α-cristobalite SiO2(101) with single silanols (one OH per surface Si) at 4.9 per nm², reaction O-H* + Fe(iPr-amd)2 → O-Fe(iPr-amd)* + HiPr-amd (first ligand exchange; iPr-amd = N,N'-diisopropylacetamidinato), 1.63 nm² cell / RPBE//r2SCAN+rVV10 (remark: not checked against measurements) / E_ads before reaction (negative = bound): 0.70 eV / E(separated products) − E(separated reactants): 0.19 eV / reaction energy for the lowest-energy site found, between separated reactants and separated products: 0.16 eV / reaction energy from separated reactants to adsorbed products, before desorption: 0.30 eV / desorption energy of the gaseous product: -0.11 eV